HSE06 on r²SCAN geometries gives a Zn atom (bonded to 4 O; 3.60 Å from the defect) at interstitial H (charge +1; as a hydroxyl; nearest metals Zn at 2.4 Å, Ga at 2.4 Å, Zn at 2.5 Å, Zn at 2.7 Å and Ga at 2.9 Å) in amorphous Ga-Zn oxide (Ga:Zn = 1:2) (remark: such values missed their lab check; a learned potential made the glass) a quadrupole coupling C_Q of ⁶⁷Zn of 25.0 MHz. HSE06 on r²SCAN geometries predicts that a Zn atom (bonded to 4 O at 1.92 to 2.06 Å) in amorphous Ga-Zn mixed oxide with a molar Ga-to-Zn ratio of 5:1 (no defects, quench #3) (remark: such values missed their lab check; a learned potential made the glass) has a quadrupole coupling C_Q of ⁶⁷Zn of -13.4 MHz. r2SCAN gives a Zn atom (bonded to 4 O at 1.99 to 2.04 Å) (the higher in coupling of 2 such) in amorphous In-Zn oxide (In:Zn = 1:2) (defect-free, quenched sample 5) (remark: such values missed their lab check; a learned potential made the glass) a quadrupole coupling C_Q of ⁶⁷Zn of 17.4 MHz and a field-gradient asymmetry η of 0.15. r2SCAN predicts that a Zn atom (bonded to 4 O; 3.88 Å from the defect) at an O vacancy holding one H (charge +1; as H on metal; the missing O was bonded to 3 In and 1 Zn; nearest metals In at 2.0 Å, In at 2.3 Å, Zn at 2.6 Å, In at 2.7 Å and In at 3.6 Å) in amorphous In-Zn mixed oxide with a molar In-to-Zn ratio of 1:3 (remark: such values missed their lab check; a learned potential made the glass; the sign means little, as η is near 1) has a quadrupole coupling C_Q of ⁶⁷Zn of 22.9 MHz and a field-gradient asymmetry η of 0.91.